DFT results

PBEsol gives SrCu5Te6 (C2/m) an enthalpy of formation of -0.20 eV atom⁻¹.

HSE06 predicts that Y4PdPtN4 (Cmmm) (remark: doubtful: it includes the strain energy of another functional's geometry) has an enthalpy of formation of -1.59 eV atom⁻¹.

r2SCAN predicts that NiNb2O6 (P4_2/mnm) has an enthalpy of formation of -2.52 eV atom⁻¹.

PBEsol predicts that AuInS2 (Pna2_1) has an enthalpy of formation of -0.33 eV atom⁻¹.

PBEsol gives Zr2CoIn8 (P4/mmm) an enthalpy of formation of -0.21 eV atom⁻¹.

LDA predicts that Hf4TiNbN6 (P3m1) (remark: doubtful: it includes the strain energy of another functional's geometry) has an enthalpy of formation of -2.04 eV atom⁻¹.

RPA@PBEsol gives Ni2CoSi (F-43m) (remark: doubtful: it includes the strain energy of another functional's geometry) an enthalpy of formation of -0.23 eV atom⁻¹.

BEEF-vdW gives Hf3Co2Ru2Si5 (Pmm2) an enthalpy of formation of -0.51 eV atom⁻¹.

OFR2 gives HfTi3MoC5 (R3m) an enthalpy of formation of -0.86 eV atom⁻¹.

r2SCAN+rVV10 predicts that Sc2Se (P-3m1) has an enthalpy of formation of -1.14 eV atom⁻¹.

vdW-DF-cx predicts that Rb2Ge3Te5 (C2/m) has an enthalpy of formation of -0.45 eV atom⁻¹.

r2SCAN predicts that Cu5PtNi2 (I4/mmm) has an enthalpy of formation of -0.03 eV atom⁻¹.

PBEsol predicts that Ga8P2As4BiSb (I-42m) has an enthalpy of formation of -0.22 eV atom⁻¹.

PET-OMat-S (machine-learned potential) predicts that UPt2Ge2 (I4/mmm) has an enthalpy of formation of -0.46 eV atom⁻¹.

SCAN+rVV10 predicts that ScAu3O6 (P-1) has an enthalpy of formation of -1.24 eV atom⁻¹.

HSE06 predicts that InCuO (P2_1/m) (remark: doubtful: it includes the strain energy of another functional's geometry) has an enthalpy of formation of -0.45 eV atom⁻¹.

PBEsol predicts that Fe2Rh5Si (Pbam) has an enthalpy of formation of -0.29 eV atom⁻¹.

HSE06 predicts that SrSb2 (P2_1/m) (remark: doubtful: it includes the strain energy of another functional's geometry) has an enthalpy of formation of -0.74 eV atom⁻¹.

PET-OMat-S (machine-learned potential) predicts that WMoRuCo5 (P1) has an enthalpy of formation of -0.06 eV atom⁻¹.

MACE-MPA-0 (machine-learned potential) predicts that SrCoNiP2 (C2) has an enthalpy of formation of -0.82 eV atom⁻¹.

rVV10 gives C14H20AgF12N2O2 (P2/c) an enthalpy of formation of -0.69 eV atom⁻¹.

SevenNet-0 (machine-learned potential) predicts that Sc3Ru4Sb (R-3m) has an enthalpy of formation of -0.59 eV atom⁻¹.

N12 gives Al5NAs2Sb2 (R3m) an enthalpy of formation of -0.02 eV atom⁻¹.

HSE06 gives Ti5Co2 (C2/c) (remark: doubtful: it includes the strain energy of another functional's geometry) an enthalpy of formation of -0.04 eV atom⁻¹.

GAM predicts that BaCoZnAl (R3m) has an enthalpy of formation of 0.33 eV atom⁻¹.

r2SCAN gives Pt7Al3 (C2/m) an enthalpy of formation of -0.82 eV atom⁻¹.

HSE06 predicts that K3MgZn2As3O12 (C2) (remark: doubtful: it includes the strain energy of another functional's geometry) has an enthalpy of formation of -1.77 eV atom⁻¹.

SevenNet-l3i5 (machine-learned potential) predicts that TaVSSe3 (P3m1) (remark: doubtful: it includes the strain energy of another functional's geometry) has an enthalpy of formation of -0.78 eV atom⁻¹.

HSE06 predicts that Ti2Mo5 (I4/mmm) has an enthalpy of formation of -0.09 eV atom⁻¹.

GAM gives Zr5Ni2Rh (P-4m2) an enthalpy of formation of -0.14 eV atom⁻¹.

PBEsol predicts that K2NaTa3O9 (P-3m1) has an enthalpy of formation of -2.74 eV atom⁻¹.

PBEsol+D3(BJ) gives Cs3Rb2CuBiSb (R3m) (remark: doubtful: it includes the strain energy of another functional's geometry) an enthalpy of formation of -0.34 eV atom⁻¹.